RPBE//rev-vdW-DF2 run on Ni(CH2CHCH2)2* → Ni(CH2CHCH2)(CH2CHCH)* + H* step on the Ni-terminated δ-Ni2Si(100) slab (axes b < a < c) finished: barrier height from the adsorbed reactant to the transition state = 0.63 eV, transition-state level on the energy profile, with the gas-phase reactant as zero = -0.55 eV
r2SCAN+rVV10//rev-vdW-DF2 run on CH2N(ads) → HCN(ads) + H(ads) on the Rh(111) surface (remark: the same calculation in rev-vdW-DF2 missed its lab check; the slab's lower magnetic state isn't used) finished: barrier height from the adsorbed reactant to the transition state = 0.84 eV
rev-vdW-DF2 run on the reaction CCCC(CF2)O* → CCCC(CF)O* + F* on Al-terminated θ-CuAl2(001) (remark: this method missed its lab check) finished: barrier height from the adsorbed reactant to the transition state = 0.41 eV
RPBE//rev-vdW-DF2 run on reaction Ru(dmbd)(CO)3* → Ru(dmbd)(CO)2* + CO* on Ru(0001) precovered with 7.5 H per nm², 1.59 nm² cell, dmbd: 2,3-dimethylbutadiene (remark: a ligand is bound by another atom than usual) finished: barrier height from the adsorbed reactant to the transition state = 0.02 eV
rev-vdW-DF2 run on scission of surface-bound CH3C into surface-bound CH3 and a carbon adatom on W(110) (remark: this method missed its lab check) finished: barrier height from the adsorbed reactant to the transition state = 1.72 eV
r2SCAN+rVV10//rev-vdW-DF2 run on the reaction Ta(N(CH3)2)* → Ta* + N(CH3)2* on N-terminated ε-TaN(10-11) (remark: the same calculation in rev-vdW-DF2 missed its lab check) finished: barrier height from the adsorbed reactant to the transition state = 1.11 eV
rev-vdW-DF2 run on the reaction cyclo[CH2CH2CH2CH2CH]* → cyclo[CH2CH2CH2CHCH]* + H* on Mo(111) (remark: this method missed its lab check) finished: barrier height from the adsorbed reactant to the transition state = 0.28 eV
optB88-vdW//rev-vdW-DF2 run on reaction Al(dmap)Cl* → Al(dmap)* + Cl* on Al/Ni-terminated NiAl(110), dmap: 1-dimethylamino-2-propoxide (remark: the same calculation in rev-vdW-DF2 missed its lab check; the top lies below the separated reactants or products) finished: barrier height from the adsorbed reactant to the transition state = 0.66 eV
r2SCAN+rVV10//rev-vdW-DF2 run on the reaction RuO(OH)* → RuO2* + H* on Al-terminated RuAl(100) (remark: the same calculation in rev-vdW-DF2 missed its lab check) finished: barrier height from the adsorbed reactant to the transition state = 1.01 eV
rev-vdW-DF2 run on CHCHCCHO(ads) → CHCHCCO(ads) + H(ads) on the Ir(111) surface (remark: this method missed its lab check) finished: barrier height from the adsorbed reactant to the transition state = 0.69 eV
r2SCAN+rVV10//rev-vdW-DF2 run on step c-[C(CH2CH3)(SiI2)CHCHCHCH](ad) → c-[C(CH2CH3)(SiI)CHCHCHCH](ad) + I(ad) on the Si-terminated (011) facet of IrSi (b < a < c) (remark: the same calculation in rev-vdW-DF2 missed its lab check) finished: barrier height from the adsorbed reactant to the transition state = 0.19 eV
rev-vdW-DF2 run on CH3NCH2* dissociation to CH3NCH* + H* on the TiN(100) surface exposing both N and Ti (remark: this method missed its lab check) finished: barrier height from the adsorbed reactant to the transition state = 1.12 eV, transition-state level on the energy profile, with the gas-phase reactant as zero = 0.07 eV
RPBE//rev-vdW-DF2 run on CH3CH2CH2* → CH3CHCH2* + H* on the Al-terminated Al3Ti(110) surface finished: barrier height from the adsorbed reactant to the transition state = 1.32 eV
optB88-vdW//rev-vdW-DF2 run on the reaction Al(CH2CHCH2)* → Al* + CH2CHCH2* on Al/Rh-terminated RhAl(110) (remark: the same calculation in rev-vdW-DF2 missed its lab check) finished: barrier height from the adsorbed reactant to the transition state = 0.72 eV
RPBE//rev-vdW-DF2 run on bond scission of adsorbed SiF2CH3 that gives CH3* and SiF2* on the Si-terminated (111) surface of CoSi2 finished: barrier height from the adsorbed reactant to the transition state = 0.82 eV
rev-vdW-DF2 run on Me-amd loss from adsorbed Al(Me-amd)I2, giving AlI2* + Me-amd*, on Al/Co-terminated CoAl(110), Me-amd: N,N'-dimethylacetamidinate (remark: this method missed its lab check; an adsorbate has partly split; close to its periodic image, so may depend on the cell's size; only an estimate, as no saddle converged; further bonds break past the saddle) finished: barrier height from the adsorbed reactant to the transition state = 2.65 eV